Simulation summary

According to PBEsol, triclinic Ba4Si2SeS7 (P1, #1) has a ΔH_mix relative to Ba2SiSe4 (P21/m) and Ba2SiS4 (P21/m) of 6.960 meV atom⁻¹.